Simulation summary

formula & system & method & remark & Zn 2p core-level binding energy shift relative to the Zn average in the defect-free film [eV] \\
\hline
amorphous InGaZnO4 of low density (5.53 g/cm³) & Zn atom (neighbours O at 1.97, 1.98, 2.16 and 2.33 Å; H at 1.68 Å; nearest metal Zn at 2.85 Å; 1.68 Å from the defect) at interstitial H (charge -1; as H on metal; nearest metals Zn at 1.7 Å, Zn at 1.9 Å, Zn at 2.1 Å, Ga at 2.7 Å and Zn at 2.7 Å) & LAK ΔSCF on r²SCAN geometries & not checked against measurements; a learned potential made the glass; usually not the lowest form at this charge; without the cell's charged background, about 0.2 eV higher per unit of positive charge & -0.27 \\